DFT results

rev-vdW-DF2 gives monoclinic GeSeS in Pc, No. 7 (m/n superlattice, m = 1, n = 1) a hole mass (harmonic mean over directions) of 0.482 m_e.

revTPSS predicts that wurtzite-derived Mg2SbN3 has a hole mass (harmonic mean over directions) of 0.464 m_e.

LDA predicts that trigonal Ga4TeSeS2 in P3m1, No. 156 (m/n superlattice, m = 1, n = 1) (remark: doubtful: the gap is so narrow that the bands may be inverted) has a hole mass (harmonic mean over directions) of 0.243 m_e.

GGA-PBEsol predicts that orthorhombic KRbBr2F2 in Cmmm, No. 65 (m/n superlattice, m = 1, n = 1) has a hole mass (harmonic mean over directions) of 2.123 m_e.

r²SCAN gives Ga2Se2Te in I41md a hole mass (harmonic mean over directions) of 0.483 m_e and a median energy of the optical transitions of 5.201 eV.

HLE16 predicts that tetragonal AgGa3As2Se2 in P-4m2, No. 115 has a hole mass (harmonic mean over directions) of 0.259 m_e.

r2SCAN+D3(BJ) gives monoclinic Ga2Bi2SeS in Cm, No. 8 (m/n superlattice, m = 1, n = 1) a hole mass (harmonic mean over directions) of 0.207 m_e.

LDA gives cubic Rb2ZrBr6 in Fm-3m, No. 225 (remark: doubtful) a hole mass (harmonic mean over directions) of 0.905 m_e.